Simulation summary

* Cu₂O (cuprous oxide) (space group Pn-3m, No. 224), +1.6% biaxial strain in the (110) plane: rigid-ion Morse (force field) E_strain 1.542 meV atom⁻¹, ⟨σ_∥⟩ (tension positive) 1.226 GPa
* MgCd₃S₄ (space group Amm2, No. 38), -3% uniaxial strain along [001]: LDA E_strain 1.699 meV atom⁻¹, uniaxial stress (tension positive) -0.736 GPa
* wurtzite magnesium telluride, -3% biaxial strain in the (10-10) plane: PET-MAD-S 1.6 (machine-learned potential) E_strain 9.938 meV atom⁻¹, ⟨σ_∥⟩ (tension positive) -1.573 GPa
* Ge₅Si₉ (space group C2, No. 5), +1.6% biaxial strain in the (001) plane, other dimensions held: PBE (remark: doubtful) E_strain 6.421 meV atom⁻¹
* CdZnS₂ (space group P3m1, No. 156), -3% biaxial strain in the (11-20) plane: PBE E_strain 12.01 meV atom⁻¹, ⟨σ_∥⟩ (tension positive) -2.769 GPa
* IrMoO₅ (space group Amm2, No. 38), +1.6% biaxial strain in the (001) plane, other dimensions held: PBEsol E_strain 11.21 meV atom⁻¹, ⟨σ_∥⟩ (tension positive) 8.746 GPa
* BiSbTe₃ (space group R3m, No. 160), +3% shear strain between [11-20] and [1-100]: LDA E_strain 2.861 meV atom⁻¹, τ_shear 0.948 GPa
* InBN₂ (space group Cm, No. 8), +3% uniaxial strain along [010]: LDA E_strain 14.62 meV atom⁻¹, uniaxial stress (tension positive) 13.82 GPa
* tetragonal rutile tin dioxide, +2% uniaxial strain along [100], other dimensions held: rigid-ion Morse (force field) E_strain 4.395 meV atom⁻¹, uniaxial stress (tension positive) 5.809 GPa
* BiSb3Se4Te2 (space group Pm), +2.4% biaxial strain in the (001) plane: PBE+D3 E_strain 7.383 meV atom⁻¹, ⟨σ_∥⟩ (tension positive) 1.624 GPa
* HfTiO₄ (hafnium titanate) (space group I-4m2, No. 119), +1% biaxial strain in the (110) plane: RPBE E_strain 1.488 meV atom⁻¹, ⟨σ_∥⟩ (tension positive) 1.787 GPa
* CaTi₂O₄ (space group Cmcm, No. 63), +0.8% uniaxial strain along [010]: PET-OMat-S (machine-learned potential) E_strain 0.476 meV atom⁻¹, uniaxial stress (tension positive) 1.751 GPa
* BaSrAl8 (space group Cmmm), -1.6% uniaxial strain along [100]: SevenNet-0 (machine-learned potential) E_strain 0.479 meV atom⁻¹, uniaxial stress (tension positive) -0.420 GPa
* GeSi₂N₄ (space group R3m, No. 160), +3.6% biaxial strain in the (11-20) plane, other dimensions held: GFN1-xTB (tight binding) E_strain 36.84 meV atom⁻¹, ⟨σ_∥⟩ (tension positive) 15.93 GPa
* hexagonal boron nitride, -0.75% biaxial strain in the (0001) plane: LDA E_strain 3.489 meV atom⁻¹, ⟨σ_∥⟩ (tension positive) -8.640 GPa
* FeCo₅ (space group P2/m, No. 10), +1.2% shear strain between [010] and [001]: PET-OMat-S (machine-learned potential) E_strain 0.370 meV atom⁻¹, τ_shear 0.855 GPa
* LaLuAl₂O₆ (space group R32, No. 155), +2.4% biaxial strain in the (0001) plane, other dimensions held: MACE-MPA-0 (machine-learned potential) E_strain 18.35 meV atom⁻¹, ⟨σ_∥⟩ (tension positive) 10.98 GPa
* Ba₂LaAg₃O₆ (space group P4/mmm, No. 123), +1.5% biaxial strain in the (110) plane: SevenNet-0 (machine-learned potential) E_strain 2.604 meV atom⁻¹, ⟨σ_∥⟩ (tension positive) 1.499 GPa
* Ti2Se3S, sheet, +1.5% biaxial strain in its plane: PET-MAD-S 1.6+D3(BJ) (machine-learned potential) E_strain 4.626 meV atom⁻¹, average in-plane stress (tensile positive) 1.411 N/m
* Hg₄Zn₄S₇Se (space group P3m1, No. 156), -4.5% uniaxial strain along [0001], other dimensions held: PBE E_strain 17.23 meV atom⁻¹, uniaxial stress (tension positive) -5.230 GPa
* Mo₂SSeTe₂ (space group P3m1, No. 156), -2% biaxial strain in the (0001) plane: r2SCAN+rVV10 E_strain 11.97 meV atom⁻¹, ⟨σ_∥⟩ (tension positive) -4.326 GPa
* TiN (titanium nitride), +3% biaxial strain in the (001) plane: MEAM (force field) E_strain 35.84 meV atom⁻¹, ⟨σ_∥⟩ (tension positive) 18.72 GPa
* BaSrTi₂O₆ (BST50) (space group Fm-3m, No. 225), -3% uniaxial strain along [001], other dimensions held: rigid-ion Morse (force field) E_strain 9.284 meV atom⁻¹, uniaxial stress (tension positive) -8.366 GPa
* BaPd₂SbBi (space group Pmm2, No. 25), -1.2% biaxial strain in the (001) plane: SevenNet-0 (machine-learned potential) E_strain 1.461 meV atom⁻¹, ⟨σ_∥⟩ (tension positive) -0.738 GPa
* rock-salt NaBr (space group Fm-3m), +3% uniaxial strain along [001], other dimensions held: SevenNet-0 (machine-learned potential) E_strain 2.469 meV atom⁻¹, uniaxial stress (tension positive) 0.900 GPa
* Ba₃ZrTi₂O₉ (space group P4mm, No. 99), +0.5% uniaxial strain along [001]: PBEsol E_strain 0.115 meV atom⁻¹, uniaxial stress (tension positive) 0.623 GPa
* CaIn (space group Pm-3m, No. 221), -2% uniaxial strain along [111]: PET-MAD-S 1.6 (machine-learned potential) E_strain 3.222 meV atom⁻¹, uniaxial stress (tension positive) -1.912 GPa
* RuCo₂NiSi₈ (space group Cm, No. 8), -1% uniaxial strain along [001]: PET-OMat-S (machine-learned potential) E_strain 0.336 meV atom⁻¹, uniaxial stress (tension positive) -0.924 GPa
* Ga₃AlN₄ (space group Pmc2₁, No. 26), +1.5% uniaxial strain along [100]: PBE E_strain 2.215 meV atom⁻¹, uniaxial stress (tension positive) 4.180 GPa
* Ge₃Si (space group C2/m, No. 12), -3% biaxial strain in the (001) plane: PET-MAD-S 1.6 (machine-learned potential) E_strain 18.03 meV atom⁻¹, ⟨σ_∥⟩ (tension positive) -4.632 GPa
* WMoTe₄, 2D sheet, +2.4% biaxial strain in its plane: PBEsol E_strain 15.74 meV atom⁻¹, average in-plane stress (tensile positive) 2.841 N/m
* AlN (aluminum nitride), +2.4% uniaxial strain along [11-20]: PBEsol E_strain 5.613 meV atom⁻¹, uniaxial stress (tension positive) 7.158 GPa